Calculated properties

- MnPd₈ (space group I4/mmm): PBEsol mean density of states in a window of roughly ±0.4 eV centred on EF 1.272 states/eV per atom, spin polarization near EF 13.97 %, highest spin moment of any atom 3.879 Bohr magnetons
- Co2Ge3 (space group C2/c), (010) surface, 9.9 Å film: LDA (remark: doubtful: it includes the strain energy of another functional's geometry) E_surf 1.29 J/m²
- Au2AgIn2 (space group Pmmn), neutral In vacancy (10-fold site), 30-atom cell, from the pure elements: HSE06 (remark: doubtful: it includes the strain energy of another functional's geometry) energy of formation 1.35 eV
- Au5Sn4 (space group I4/m), (101) surface, 11.3 Å film: BEEF-vdW E_vac − EF 4.58 eV
- EuZn (space group P4/mmm), neutral V_Eu, 32-atom cell, Zn-rich: r²SCAN energy of formation 1.69 eV
- RuCoNi (space group I4mm): MACE-MPA-0 (machine-learned potential) stiffness matrix element C44 148.6 GPa, Hill-averaged Poisson ratio 0.274, polycrystalline P-wave velocity 6.208 km s⁻¹, shear sound speed (polycrystalline) 3.464 km s⁻¹, ΘD (elastic) 501.3 K
- PdAu₃In₃Sn₃ (space group P3m1), neutral Au_In (next to 4 Au, 3 In and 3 Sn), 30-atom cell, from the pure elements: PET-MAD-S 1.6 (machine-learned potential) energy of formation 0.59 eV
- Mg₂Cd₂S₃Te (space group P3m1), (112̄0) slab, 8.4 Å film: sX-LDA CBM depth below vacuum 3.86 eV
- Ba₄Sr₃Ca₂ (space group C2/m), (110) slab, 12.5 Å film: HISS+SOC (remark: doubtful: it includes the strain energy of another functional's geometry) E_surf 0.35 J/m²
- SiC₂N₄ (space group Pn3̄m): HISS calculated maximum gap around the Fermi energy 5.963 eV, calculated highest occupied to lowest unoccupied eigenvalue gap 5.963 eV
- PtNi₃Cu₂Al₄ (space group P3m1), Cd_Al (next to 3 Al, 2 Ni and 3 Pt), 1 in 16: PET-MAD-S 1.6 (machine-learned potential) energy of substitution 1.64 eV
- Ba3SrLa4N4Se4 (space group P1): SOGGA (remark: doubtful: it includes the strain energy of another functional's geometry) formation energy referenced to the Pca21 phases of BaLaNSe and SrLaNSe 7.977 meV/atom